First-principles data

Ge5 Si5 Sn2 in P-4m2, Ga_{Sn}, 1 in 4 / GGA-PBEsol / substitution energy -0.11 eV
Pd2 Si1 in P31m, As_{Pd} (4-fold site), 1 in 18 / GGA-PBEsol / substitution energy 3.07 eV
Ba2 Cu1 Ge4 Pt3 in C222, Co_{Pt} (4-fold site), 1 in 9 / HSE / substitution energy 2.45 eV
Ge2 Si1 Sn1 in P-4m2, Ga_{Si} (site 1 of 2), 1 in 8 / HSE (remark: doubtful: it includes the strain energy of another functional's geometry) / substitution energy 0.18 eV
Al1 Pd9 Zr2 in P4/mmm, Ta_{Zr}, 1 in 4 / r²SCAN+SOC (remark: doubtful: it includes the strain energy of another functional's geometry) / substitution energy 1.37 eV
S6 Se2 Sn3 Zr1 in P3m1, Te_{Se} (next to 3 Zr), 1 in 6 / rVV10 / substitution energy 0.77 eV
L12 MnPt3 in Pm-3m, Mg_{Pt}, 1 in 24 / HSE (remark: doubtful: it includes the strain energy of another functional's geometry) / substitution energy -1.01 eV
Al1 C2 Ta2 Zr1 in P63/mmc, Hf_{Zr}, 1 in 8 / LDA (remark: doubtful: it includes the strain energy of another functional's geometry) / substitution energy -0.17 eV